{"compound": "FeB-type PtY", "space_group": "Pnma", "method": "r2SCAN+rVV10", "bulk modulus [GPa]": 114}
{"compound": "SnGaTi₆", "space_group": "P-6m2", "method": "DFT-PBEsol", "magnetic moment [μB per atom]": 0.00}
{"compound": "Au₃Cu₅", "space_group": "Cmmm", "method": "RPBE", "remark": "on (221)", "double layer's capacitance in RPBE [μF/cm²]": 15.8, "potential of zero charge in RPBE [V]": 0.00}
{"compound": "Zr₂SrBaO₆", "space_group": "I4mm", "method": "DFT-HSE06", "computed least direct gap [eV]": 4.78}